Computed values

F5 Sr1 Zn1 [C2/c] by r²SCAN → E above hull 59 meV atom⁻¹, energy of cohesion 3.97 eV atom⁻¹, mass density 3.72 g/cm3